DFT results

With PBEsol ΔSCF on r2SCAN+rVV10 geometries, we obtain for a surface Hf atom (bonded to 6 O, and to Cl of the adsorbate; 3.5 Å below the adsorbate-free surface's top heavy atom) beside reacted Si2Cl6 (split into Cl5FSi2 (with F from the slab, on Hf) and Cl (on Hf)) on am-HfO2 with a surface F concentration of 6.7 at./nm² (surface coverage 0.84 nm⁻²) (remark: its lab check passed, but had no case like this; one small patch, and a learned potential made the glass; the surface is metastable, as it has a lower form; its calibration, in a metal, may not carry over; other products may be lower; less sure for a transition metal in a compound) a Hf 4f7/2 binding energy (referenced to the vacuum level of the adsorbate-free surface, calibrated to one measured line) of 21.86 eV.